Computed values

compound & symmetry & case & theory & cell volume per atom [Å3/atom] \\
\hline
monoclinic La$_{11}$MnNi$_3$Ge$_6$ & No. 8 & - & DFT (PBE) & 26.6 \\
tetragonal ordered Ge$_{0.5}$Si$_{2.5}$N$_4$ & No. 82 & - & PET-OMat-S (machine-learned potential) & 10.1 \\
SnZnSeTe & Pm & - & DFT (PBEsol) & 28.0 \\
trigonal ordered Ge$_{0.4}$Si$_{0.6}$C & No. 156 & -3% biaxial strain in the (0001) plane & PET-OMat-S (machine-learned potential) & 10.6 \\